OFR2 gives monoclinic B12HfTa8V in C2/m, no. 12 (remark: doubtful: it includes the strain energy of another functional's geometry) a mixing energy relative to Ta4VB6 and Ta4HfB6 in the Cmmm structure of 6.900 meV/atom.